Simulation summary

formula  functional  remark  reaction threshold energy from thermochemistry at 0 K [eV]
gas-phase ion-pair dissociation e⁻ + SnCl2Br → SnClBr⁺ + Cl⁻ + e⁻  CCSD(T)//ωB97X-D3(BJ)  not checked against measurements  8.05
gas-phase dissociative ionization e⁻ + Ni(EtCp)H → Ni(EtCp) + H⁺ + 2 e⁻  B2GP-PLYP-D3(BJ)//ωB97X-D3(BJ)  not checked against measurements  15.83